Calculated properties

DFT-r2SCAN run on NaHf3Zr6Al6C12Bi2 [R-3m] finished: equilibrium crystal shape (ECS) flatness = 5.05, relative area of the most exposed facet family in the Wulff construction = 73 %, ⟨γ⟩_Wulff = 0.75 J m⁻², E_f of a 5 nm nanoparticle = -0.565 eV per atom, equilibrium morphology sphericity = 0.60
DFT-r2SCAN run on Ni5Pt3 [Immm], (114) surface finished: E_surf = 1.82 J m⁻²
HSE06, with the vacuum from r²SCAN+rVV10 run on LiGe2(AsO4)3(10-14) slab [R-3c] finished: ionization energy (HSE06) = 8.87 eV, HSE06 electron affinity of the most stable surface = 4.52 eV
DFT-r2SCAN run on Ga2Ti2Sn2O9 [Pbcn] finished: average volume per atom = 13.7 A^3/atom